With r2SCAN+SOC, we obtain for Hf₃ZrTi₂Au₃Cu₃ in No. 35 (-1.2% uniaxial strain along [001]) a density of states within about 0.4 eV of the Fermi energy of 0.509 states/eV per atom.

With PBEsol+D3, we obtain for NaSe in P-62m a density of states within about 0.4 eV of the Fermi energy of 0.383 states/eV per atom.

With WC, we obtain for fluorite-type LuH₂ a density of states within about 0.4 eV of the Fermi energy of 0.191 states/eV per atom.

With r2SCAN+D3(BJ)-ATM, we obtain for Sc₆CuAuIn₄ in No. 139 (-1.5% biaxial strain in the (001) plane) a density of states within about 0.4 eV of the Fermi energy of 0.772 states/eV per atom, a strain-induced change in total energy of 1.944 meV atom⁻¹ and a mean in-plane normal stress in the tension-positive convention of -1.000 GPa.

Calculations on HfVO₄ in No. 109 with PBEsol+SOC yield a density of states within about 0.4 eV of the Fermi energy of 0.370 states/eV per atom, a highest spin magnetic moment among all atomic sites of 0.986 Bohr magnetons and a magnitude of the largest atomic orbital magnetic moment of 0.024 Bohr magnetons.

With AM05, we obtain for Cu₃S₂ in No. 155 a density of states within about 0.4 eV of the Fermi energy of 0.725 states/eV per atom.

With HSEsol, we obtain for HfTe₂ in No. 12 a density of states within about 0.4 eV of the Fermi energy of 0.142 states/eV per atom.

Calculations on SrYAu2Zn2 in C2/m with HSEsol yield a density of states within about 0.4 eV of the Fermi energy of 0.547 states/eV per atom.